PBEsol run on TiPdP (Pnma), (001) surface, 14.6 Å film finished: density of states within about 0.2 eV of the Fermi level = 0.892 states/eV per atom